Computed values

r2SCAN+rVV10 run on ZrO2 in the monoclinic P21/c phase, Ta substituting on 6.25% of cation sites and N on 3.12% of anion sites, relaxed lattice parameters and positions (zero stress), one Zr30Ta2O62N2 SQS, no configurational averaging finished: tr(ε^S)/3 (static, relative) = 20.4, lowest principal clamped static permittivity ε^S = 16.3, intermediate principal low-frequency dielectric constant at constant strain, ionic plus electronic = 21.9, highest principal component of the static clamped-strain permittivity = 22.9
PBEsol on HSE06 geometries run on diamond cubic Si in Fd-3m, interstitial Cd, charge +1, spin 1/2, about Td symmetry, nucleus: Si with 4 Si at 2.36 Å, 7.08 Å from the atom with the most spin, mean of 4 alike (remark: this charge is never the stable one; probably depends on the cell's size) finished: net unpaired spin inside the atomic Voronoi polyhedron = 0.002 electrons
r2SCAN molecular dynamics run on Al2O3 (alumina), O recoil, corundum lattice, 190-atom box at 0 K, struck atom with 4 bonds to Al, knock-on direction tilted roughly 3° from [0001], 49° from heading straight at a bonded atom, O atom 4.3 Å ahead lying 0.3 Å off the initial line of flight (remark: not checked against measurements) finished: stored energy of the relaxed damage for a recoil energy of 35.7 eV = 11.46 eV
r2SCAN with semicore states run on a-InGaZnO4 at a low density of 5.24 g/cm³, In atom (bonded to 6 O at 2.07 to 2.64 Å), defect-free, melt-quenched sample 3 (remark: such values missed their lab check, which had only other elements; a learned potential made the glass) finished: quadrupole coupling constant C_Q of ¹¹⁵In = 247 MHz
r2SCAN-D4//ωB97X-D3(BJ) run on reaction BF3(NH3)(g) + e⁻ → BF2(NH3)⁺(g) + F⁻(g) + e⁻ (remark: not checked against measurements; a structure keeps a stray imaginary mode) finished: Eth (thermochemical, 0 K) = 9.40 eV
rev-vdW-DF2 run on CH3C(CH2)OH on Al-terminated RuAl(100) finished: ΔZPE of adsorption = -0.03 eV, net atoms-in-molecules (AIM) charge of the adsorbate = -1.60 e, adsorption-induced work function change at a coverage of one adsorbate per 1.07 nm² = 0.06 eV, largest harmonic frequency of the adsorbed species = 3519 1/cm
optB88-vdW//rev-vdW-DF2 run on surface reaction CH2N_ads → HCN_ads + H_ads on single-crystal Mo(110) (remark: the same calculation in rev-vdW-DF2 missed its lab check) finished: Ea from the adsorbed reactant = 0.48 eV
HSE06 run on monoclinic HfO2 in P21/c, Os on Hf's site, net spin 3 μB at charge +1 and 2 μB at charge 0 finished: (1+/0) CTL above the VBM = 2.66 eV, (1+/0) CTL below the CBM = 3.06 eV
DD-r2SCAN run on 4H-SiC in P63mc, Pd on Si's site, on the hexagonal site of Si, net spin 1 μB at charge +1 and 2 μB at charge 0 (remark: such values missed their lab check) finished: reorganisation energy λ for q = +1, starting at the q = 0 equilibrium geometry = 0.27 eV, Huang–Rhys factor S for relaxation in charge state +1 from the geometry of charge state 0 = 4.3, effective harmonic phonon energy of the q = +1 potential energy curve in the +1/0 configuration coordinate diagram = 53 meV, reorganisation energy λ for q = 0, starting at the q = +1 equilibrium geometry = 0.29 eV, Huang–Rhys factor S for relaxation in charge state 0 from the geometry of charge state +1 = 4.4, effective harmonic phonon energy of the q = 0 potential energy curve in the +1/0 configuration coordinate diagram = 56 meV
r²SCAN run on near-interfacial V_O in an amorphous HfO2/Al2O3 bilayer, both layers amorphous, 1.0 Å deep in the a-Al2O3 layer measured from interface 2, bonded to 2 Al and 1 Hf (remark: one site in one model; a metastable level in HSE06; not converged with the cell's size; a lower structure may be missing; the same calculation in HSE06 missed its lab check) finished: Fermi level above the amorphous HfO2 VBM at which charge states +2 and +1 have equal formation energy = 3.37 eV
r2SCAN+rVV10 run on TiO2:Al (rutile, 2 Al_Ti + 1 V_O in 16 f.u.), lowest arrangement found, (101) film strained 50% of the way to the lattice of MoO2, space group P1 (remark: not checked against measurements; the rutile cell can't hold a distortion that may lower it; for one orientation of the dopants) finished: fractional contribution of oxygen to the valence band edge = 0.97, Ti weight at the conduction band minimum (CBM) = 0.94, O weight at the conduction band minimum (CBM) = 0.06
r2SCAN+rVV10 run on bare GaAs(110), etch step HF(g) → F (on 1 Ga) + H (on 1 As) (HF splitting its H-F bond, starting over Ga and As), 1.35 nm² cell (remark: not checked against measurements) finished: intrinsic activation barrier (referenced to the adsorbed reactants) = 0.33 eV, E(TS) − E(separated reactants) = -0.25 eV, ΔE‡_rev = 0.44 eV
HSE06 run on α-gallium nitride, Ga-site vacancy complexed with Al at the Ga position, charge 0, spin 3/2, about Cs symmetry, nucleus: Ga with 4 N at 1.92 to 1.96 Å, 1.92 Å from the atom with the most spin, mean of 2 alike, the higher in isotropic coupling's size of 2 such finished: ⁶⁹Ga quadrupole coupling constant = 8.14 MHz, asymmetry parameter of the electric-field-gradient (EFG) tensor = 0.71, net unpaired spin inside the atomic Voronoi polyhedron = -0.005 electrons, s-orbital spin population in the atom's PAW sphere = -0.005 electrons, atomic p spin population ρp (PAW sphere) = -0.008 electrons, d-orbital spin population in the atom's PAW sphere = 0.008 electrons
rev-vdW-DF2 run on surface reaction CH2CCHC(ads) → CH2CCC(ads) + H(ads) on ScSi(010) with mixed Sc/Si termination (c < a < b) finished: C-H bond length in the transition state (breaking bond) = 1.56 Å, imaginary frequency of the transition state (magnitude, rigid slab) = 828 1/cm, net atomic Bader charges summed over the adsorbate in the transition state = -2.66 e, zero-point energy contribution to the forward activation barrier = -0.16 eV
RPBE//rev-vdW-DF2 run on surface reaction SiH2F_ads → SiHF_ads + H_ads on single-crystal Ir(211) (remark: not checked against measurements; a pose with a barely broken bond is lower) finished: reaction energy with each species adsorbed separately = -1.35 eV
rev-vdW-DF2 run on a-SiO2 terminated by OH at an areal density of 4.1 nm⁻², band of the bend of OH bonded to Si (mixed with the Si-O stretch of OH bonded to Si; motion of the slab's own bonds; the higher in wavenumber of 2 such; one mode per cell) at the reacting site before the step O-H* + SiPh(OMe)3 → O-SiPh(OMe)2* + MeOH, 1.5 nm² surface cell (remark: not checked against measurements; one small patch, and a learned potential made the glass; less sure, as it couples to atoms that were held) finished: IR intensity per cell with the field normal to the surface = 87 km/mol